Calculated properties

transition-state theory on rev-vdW-DF2//r²SCAN+rVV10 run on amorphous SiO2 with 4.1 OH per nm², reaction [C4H10O3P]* + Mo(cht)(CO)3 → [C4H10O3P]Mo(cht)(CO)2* + CO (Mo(cht)(CO)3 = tricarbonyl(cycloheptatriene)molybdenum) at a full inhibitor layer of butylphosphonic acid (bound by BuPO3H2 + OH* → PC4H10O3* + H2O; 3.4 per nm²), 1.45 nm² cell, gas at 10 Pa (remark: not checked against measurements; a spectator ligand has slipped on or left its metal; an unconfirmed saddle; one patch of a glass that a learned potential made; the separated products may be too high; the slab has a lower form; with estimated vibrations) finished: log10 of the net rate per site in s⁻¹, ignoring competing reactions (150 °C) = -17.8, log10 of the net rate per site in s⁻¹, ignoring competing reactions (250 °C) = -14.5, log10 of the net rate per site in s⁻¹, ignoring competing reactions (350 °C) = -12.3
transition-state theory on rev-vdW-DF2//r²SCAN+rVV10 run on amorphous Al2O3 with 7.2 OH/nm², reaction OH* + imidazole → N2C3H3* + H2O, A = 1.11 nm², P = 10 Pa (remark: this method missed its lab check on sticking probabilities; one patch of a glass that a learned potential made; other bonds change too; the slab has a lower form) finished: log10 of the net rate per site in s⁻¹, ignoring competing reactions (150 °C) = -11.4, log10 of the net rate per site in s⁻¹, ignoring competing reactions (250 °C) = -6.4, log10 of the net rate per site in s⁻¹, ignoring competing reactions (350 °C) = -4.7, log10 of the net rate per site in s⁻¹, ignoring competing reactions (450 °C) = -3.6
transition-state theory on optB88-vdW//r²SCAN+rVV10 run on a-Si3N4 with 4.3 NH2/nm² and 4.3 NH/nm², reaction N-H* + Ru(EtCp)(dmpd) → N-Ru(EtCp)* + Hdmpd (Ru(EtCp)(dmpd) = (2,4-dimethylpentadienyl)(ethylcyclopentadienyl)ruthenium) at a full inhibitor layer of acetic acid (bound by AcOH + NH2* → C2H3O2* + NH3; 4.3 per nm²), less one molecule per cell,, A = 1.16 nm², P = 10 Pa (remark: not checked against measurements; from a constrained structure, not a true saddle; its edge-sharing tetrahedra may be unusually reactive; one patch of a glass that a learned potential made; the slab has a lower form; with estimated vibrations) finished: log10 of the net rate per site in s⁻¹, ignoring competing reactions (150 °C) = -23.6, log10 of the net rate per site in s⁻¹, ignoring competing reactions (250 °C) = -19.2, log10 of the net rate per site in s⁻¹, ignoring competing reactions (350 °C) = -16.2
transition-state theory on r²SCAN+rVV10 run on bare Ru(0001) slab, reaction HfCp(NMe2)3 → C11H22HfN3* + H* (by C-H scission; HfCp(NMe2)3 = (cyclopentadienyl)tris(dimethylamido)hafnium) at a full inhibitor layer of HCOOH (bound by HCOOH → CHO2* + ½ H2; 7.6 per nm²), A = 1.57 nm², P = 10 Pa (remark: not checked against measurements; a product has no bond to the surface, and might desorb; an unconfirmed saddle; assumes that the H is carried off; the inhibitors move aside, over an unknown barrier; with estimated vibrations) finished: log10 of the net rate per site in s⁻¹, ignoring competing reactions (150 °C) = -6.0, log10 of the net rate per site in s⁻¹, ignoring competing reactions (250 °C) = -6.3, log10 of the net rate per site in s⁻¹, ignoring competing reactions (350 °C) = -6.4
transition-state theory on HSE06-D3(BJ)//r²SCAN+rVV10 run on amorphous HfO2 with 6.7 OH/nm², reaction PH2(tBu) → PH(tBu)* + H* (PH2(tBu) = (tert-butyl)phosphine), A = 1.19 nm², P = 10 Pa (remark: r2SCAN+rVV10 missed its lab check on sticking probabilities; from a constrained structure, not a true saddle; one patch of a glass that a learned potential made; other bonds change too; the product can fall back, so it assumes a further step that takes 1 s; with estimated vibrations) finished: log10 of the net rate per site in s⁻¹, ignoring competing reactions (150 °C) = -22.0, log10 of the net rate per site in s⁻¹, ignoring competing reactions (250 °C) = -19.8, log10 of the net rate per site in s⁻¹, ignoring competing reactions (350 °C) = -18.8, log10 of the net rate per site in s⁻¹, ignoring competing reactions (450 °C) = -18.1
transition-state theory on rev-vdW-DF2//r²SCAN+rVV10 run on bare W(110), reaction AlMe3 → AlMe2* + Me* (AlMe3 = trimethylaluminium), 1.13 nm² cell, gas at 10 Pa (remark: this method missed its lab check on sticking probabilities; an upper limit; no saddle was found; other bonds change too) finished: log10 of the net rate per site in s⁻¹, ignoring competing reactions (150 °C) = 4.5, log10 of the net rate per site in s⁻¹, ignoring competing reactions (250 °C) = 4.4, log10 of the net rate per site in s⁻¹, ignoring competing reactions (350 °C) = 4.4, log10 of the net rate per site in s⁻¹, ignoring competing reactions (450 °C) = 4.1